r2SCAN+rVV10 predicts that a Pnma Ni$_{2}$Si(100)/I4$_{1}$/a SrWO$_{4}$(112) junction (remark: this method failed a lab check: work of separation) has an interfacial work of separation of 1.10 J/m².

HSE06+SOC predicts that In0.0625Al0.5625Ga0.375As/Si0.09375Ge0.90625 on Ge(110) has a valence band discontinuity ΔE$_{v}$ (positive if higher in In$_{0.0625}$Al$_{0.5625}$Ga$_{0.375}$As) of -0.895 eV, a calculated energy gap of In$_{0.0625}$Al$_{0.5625}$Ga$_{0.375}$As of 1.878 eV and a calculated energy gap of Si$_{0.09375}$Ge$_{0.90625}$ of 0.749 eV.

r2SCAN+rVV10 gives Fm-3m Au(110) on P-4m2 InGaAs2(100) [zincblende (110)] a minimum atom–atom distance between film and substrate of 2.46 Å and a dipole potential step across the interface of 0.47 eV.

r2SCAN+rVV10 with HSE06 band edges predicts that a P4$_{1}$2$_{1}$2 MgAs$_{4}$(100)/P4/nmm SnO(001) junction has a valence band discontinuity ΔE$_{v}$ (positive if higher in MgAs$_{4}$) of -0.31 eV and a conduction band discontinuity ΔE$_{c}$ (positive if higher in MgAs$_{4}$) of 0.85 eV.

r²SCAN predicts that ScGa on α-Ga$_{2}$O$_{3}$(0001) has an energy per unit interface area of -2.89 J/m².

r²SCAN gives TiSi(101)/Si(001) contact with Bi dopant atoms on interfacial Si sites (1.69 x 10^14 cm^-2) (remark: a nearly equal site gives another shift; an idealized interface; this method failed its lab check) an n-type SBH of 0.13 eV and a hole barrier height of 0.65 eV.

r²SCAN gives sulfur replacing silicon at the interface between NiSi$_{2}$(001) and Si(001) (0.84 x 10^14 cm^-2) (remark: an idealized interface; this method failed its lab check) an impurity energy at the interface relative to the Si interior of -0.82 eV, a bulk-to-interface segregation energy ΔE$_{seg}$ (NiSi$_{2}$ bulk reference) of -0.63 eV and a Schottky barrier height change for electrons relative to the clean interface of 0.00 eV.

HSE06 predicts that a P$\bar{4}$m2 Ga$_{2}$AsP(100) [zincblende (110)]/F$\bar{4}$3m ZnSe(110) junction (remark: not checked against measurements) has a valence band discontinuity ΔE$_{v}$ (positive if higher in Ga$_{2}$AsP) of 0.77 eV and a conduction band discontinuity ΔE$_{c}$ (positive if higher in Ga$_{2}$AsP) of 0.19 eV.

dielectric-dependent PBE0 gives amorphous Y0.8Zr0.2O0.97N0.42 on GaN (remark: a learned potential made the glass) a calculated energy gap of the insulator of 3.778 eV.

r2SCAN+rVV10 with HSE06 band edges gives I4/mmm Sr2TiO4(001) on Cmme Pb2OClF(010) a valence band discontinuity ΔE$_{v}$ (positive if higher in Sr$_{2}$TiO$_{4}$) of 1.57 eV and a conduction band discontinuity ΔE$_{c}$ (positive if higher in Sr$_{2}$TiO$_{4}$) of 1.77 eV.

r2SCAN+rVV10 with HSE06 band edges predicts that a Fddd RuAl$_{2}$(111)/F$\bar{4}$3m YPtSb(110) junction has a valence band discontinuity ΔE$_{v}$ (positive if higher in RuAl$_{2}$) of 0.10 eV and a conduction band discontinuity ΔE$_{c}$ (positive if higher in RuAl$_{2}$) of 0.06 eV.

a dielectric-dependent hybrid+SOC gives LaAl0.75In0.25O3/CaZr0.25Sn0.75O3 on YGa0.5Lu0.5O3(001) (remark: this method failed a lab check: barrier for electrons) a conduction band discontinuity ΔE$_{c}$ (positive if higher in CaZr$_{0.25}$Sn$_{0.75}$O$_{3}$) of -1.220 eV.

r2SCAN+rVV10 with HSE06 band edges predicts that I4/mmm Y2BiO2(101) on P63mc AlN(11-20) (remark: this method failed a lab check: a barrier's change between two metals on one substrate) has a Schottky barrier to the conduction band of 2.35 eV and a Schottky barrier to the valence band of 3.29 eV.

r²SCAN gives NiSi on ZnS(110) an energy per unit interface area of 1.60 J/m².

r2SCAN+rVV10 predicts that a Fm$\bar{3}$m Al(100)/Pnma Sr$_{2}$Sn(001) junction has a minimum atom–atom distance between film and substrate of 3.04 Å and a dipole potential step across the interface of 1.76 eV.

r2SCAN+rVV10 gives a P$\bar{3}$m1 Sb$_{2}$Te(0001)/Pm$\bar{3}$m RuAl(110) junction an interfacial work of separation of 1.75 J/m², a minimum atom–atom distance between film and substrate of 2.57 Å and a work function difference (Sb$_{2}$Te minus RuAl) of -0.65 eV.

r2SCAN+rVV10 predicts that a C2/c Nb$_{2}$O$_{5}$(100)/P6$_{3}$/mmc Ru(0001) junction (remark: carriers leaked into the film; an idealized interface; this method failed its lab check) has a clamped-ion interfacial 1/C of -3.3 m²/F and an interface contribution to EOT (frozen ions) of -1.1 Å.

r2SCAN+rVV10 predicts that a F$\bar{4}$3m CdS(110)/I$\bar{4}$2d CdSnP$_{2}$(110) junction has an interfacial work of separation of 1.32 J/m², a d$_{min}$ across the interface of 2.49 Å and a potential energy step across the interfacial dipole layer of 0.11 eV.

r²SCAN predicts that F interstitial at the TiSi(010)/Si(110) interface (1.59 x 10^14 cm^-2) (remark: another sort of site lies lower; an idealized interface; this method failed its lab check) has a Schottky barrier height change for electrons relative to the clean interface of 0.07 eV.

HSE06 gives arsenic replacing silicon at the interface between CoSi(001) and Si(001) (1.35 x 10^14 cm^-2) (remark: a nearly equal site gives another shift; the contact is strongly strained; an idealized interface; the same calculation in r2SCAN failed its lab check) a relative energy E$_{rel}$ on an interior Si lattice site (main interface site taken as zero) of 0.91 eV, an energy change on moving the impurity from the main interface site to a substitutional site in the third atomic layer of Si of 0.25 eV, an energy at the substitutional site in the second Si atomic layer relative to the main interface site of 0.05 eV, a site energy w.r.t. the main interface site (substitutional, 1st Si atomic layer) of 0.00 eV and a dopant energy on the Si sublattice deep inside CoSi, relative to the primary interface site of 1.90 eV.

r2SCAN+rVV10 with HSE06 band edges gives P6/mmm Li3N(10-10) on P-1 Nb2Se9(010) a valence band discontinuity ΔE$_{v}$ (positive if higher in Li$_{3}$N) of -0.37 eV and a conduction band discontinuity ΔE$_{c}$ (positive if higher in Li$_{3}$N) of 0.15 eV.

r²SCAN predicts that C49-TiSi$_{2}$(010)/Si(001):Ga_Si, interface site (1.69 x 10^14 cm^-2) (remark: a nearly equal site gives another shift; an idealized interface; this method failed its lab check) has a Schottky barrier height change for electrons relative to the clean interface of 0.17 eV.

r2SCAN with hybrid band edges predicts that the amorphous Ti$_{x}$Zr$_{1-x}$O$_{2}$ (x = 0.6)/InGaAs$_{2}$ insulator-semiconductor interface (remark: a learned potential made the glass; this method failed its lab check) has an electron tunneling barrier of 1.764 eV and a hole tunneling barrier of 2.683 eV.

r2SCAN+rVV10 predicts that a Pnma PtSi(011)/I4/mcm TlInSe$_{2}$(110) junction (remark: this method failed a lab check: work of separation) has an interfacial work of separation of 0.64 J/m².